Calculated properties

Ti3TaGa2N2 [P3m1] by HSE06 => atomic volume 13.0 Å3/atom
Pd2AuIn2 [P3m1] by r2SCAN => atomic volume 19.3 Å3/atom